Calculated properties

1. Be3Hg2ZnS6 (P3m1): DFT-r2SCAN lowest optical phonon frequency at Γ (imaginary shown as negative) 11.28 cm-1
2. V3Cr (P4/mmm): DFT-PBEsol lowest optical phonon frequency at Γ (imaginary shown as negative) 152.2 cm-1
3. HfZrSnN (P-6m2): MACE-MPA-0 (machine-learned potential) lowest optical phonon frequency at Γ (imaginary shown as negative) 55.51 cm-1
4. Sn2HgO2Cl2 (C2/m): r²SCAN+rVV10 lowest optical phonon frequency at Γ (imaginary shown as negative) 30.99 cm-1